First-principles data

| Crystal | Symmetry | System | Functional | Remark | Result |
|---|---|---|---|---|---|
| CsHgTlCl$_{6}$ | P312 | - | TASK | - | effective mass of electrons 2.14 m0 |
| MgNi$_{6}$As$_{4}$ | P$\bar{6}$m2 | - | HSE06 hybrid DFT | doubtful: it includes the strain energy of another functional's geometry | formation energy -0.4 eV atom⁻¹ |
| ZrTiPd2 | P4/mmm | -1.5% biaxial strain in the (001) plane | SevenNet-0 (machine-learned potential) | - | V/N 18 A^3/atom |
| C$_{5}$H$_{9}$I$_{4}$Hg$_{2}$NO$_{2}$ | P1 | - | HSE06+D3 | doubtful | orientationally averaged effective hole mass (harmonic average) 1.703 m0 |
| Ti$_{2}$Nb$_{2}$IrCu | P4/mmm | - | PET-MAD-S 1.6 (machine-learned potential) | doubtful: the cell is unstable against strain in DFT | K$_{0}$ 155 GPa |
| SnPb$_{2}$TeO$_{4}$Br$_{2}$ | Amm2 | ε$_{biax}$ = +2.4% in the (100) plane | DFT (PBEsol) | - | effective mass of electrons 0.33 m0 |
| C10H10FeN4O10 | P-1 | at 4.5 GPa | optB88-vdW | doubtful: the cells may be in different spin or electronic states, so their differences needn't come from the stated change | maximum spin magnetic moment on a single atom 3.592 μ_B |
| Mo$_{5}$CoPd$_{3}$Pt | Pmm2 | - | DFT (PBEsol) | - | computed E$_{gap}$ 0.0 eV |
| Co$_{3}$Pt | I4/mmm | - | mBEEF | doubtful: it includes the strain energy of another functional's geometry | formation energy -0.2 eV atom⁻¹ |
| Sr$_{2}$Sc$_{2}$O$_{5}$ | P4/mmm | uniaxial strain ∥ [100]: -1% | DFT-LDA | doubtful | orientationally averaged effective hole mass (harmonic average) 1.162 m0 |
| hexagonal TaB$_{2}$ | - | applied [0001]–[11$\bar{2}$0] shear of +3.6% | PET-OMat-S (machine-learned potential) | - | strain energy 8.448 meV per atom; shear component of the stress tensor 8.056 GPa |
| Y2SiCrO8 | I-4 | at 2 GPa | revPBE0 | - | computed smallest direct gap 2.857 eV; median optical transition energy 8.630 eV |
| VS2 | Fmm2 | - | TPSS | - | total magnetic moment per atom 0.3 μ_B/atom |
| In5AsSb4 | I-4 | - | DFT-LDA | - | formation energy -0.1 eV atom⁻¹ |
| CoNi$_{5}$ | P4/mmm | - | PBEsol+SOC | - | computed E$_{gap}$ 0.0 eV |
| CdBe$_{3}$S$_{3}$Te | R3m | - | PET-OMat-S (machine-learned potential) | without LO-TO splitting | highest-frequency Γ mode without LO–TO splitting 551 cm⁻¹ |